DFT results

formula & space group & functional & theoretical DD-RSH-CAM minimum direct gap minus fundamental gap [eV] \\
\hline
orthorhombic BeSiO$_3$ & Ibam & DD-RSH-CAM & 0.18 \\
orthorhombic BeSnO$_3$ & Cmcm & DD-RSH-CAM with spin-orbit coupling & 0.10 \\